First-principles data

r2SCAN run on CoGeMnRh in #216 finished: average QTAIM charge of Mn = 0.75 e, average QTAIM charge of Co = -0.03 e, average QTAIM charge of Rh = -0.83 e, average QTAIM charge of Ge = 0.12 e
r2SCAN run on N₈Nb₃Sc₃Ti in #166 finished: theoretical band gap = 0.00 eV
r2SCAN run on CaPd₅Sc₄ in #123 finished: electric field gradient (EFG) V_zz at calcium nuclei = -2.59 ×10²¹ V/m², asymmetry parameter η of the Ca EFG tensor = 0.00, Ca quadrupolar coupling constant C_Q (absolute value) = 2.55 MHz, highest pure quadrupole resonance frequency of calcium = 0.547 MHz
r2SCAN run on CaO₄Y₂ in #62 finished: theoretical minimum vertical gap between the valence and conduction bands = 4.25 eV
r2SCAN run on Y2Mn2Ge2C in C2/m finished: density of electronic states at ε_F = 0.41 per eV per atom
r2SCAN+rVV10 shifted to the HSE06 gap run on GeSbTe in #52 finished: theoretical absorption onset relative to the band gap = 0.12 eV, direct absorption onset at α = 10 μm⁻¹ = 1.69 eV, α at 589 nm (direct transitions only) = 20 per μm, ideal PCE at 0.5 μm absorber thickness (direct transitions only) = 29.0 %
r2SCAN run on Al₃IrPd₂Sc₃ in #189 finished: density of electronic states at ε_F = 0.61 per eV per atom
r2SCAN+rVV10 run on C32H26N2 in P-1 finished: CBM effective mass = 7.40 m₀
r2SCAN run on MnNi₈Sc₃ in #160 finished: product of resistivity and electron mean free path along the least favourable axis = 16.0 ×10⁻¹⁶ Ω m², spin polarization of the current = -12 %
r2SCAN run on EuGe₂O₇Sc in #5 finished: m*_h,b = 4.2 m₀, hole effective mass at 12° from the a* axis = 7.6 m₀, hole band mass in a direction inclined at 12° to [001] = 18 m₀
r2SCAN+rVV10 run on Se₇Sn₄U in #8 finished: magnitude of the spin contribution to the uranium magnetic moment in the presence of SOC = 1.70 μ_B, total spin magnetization with SOC = 1.87 μB per formula unit
r2SCAN+U+rVV10 run on BiCl₈Co₂Rb in #148 finished: total magnetic moment per atom = 0.00 Bohr magnetons per atom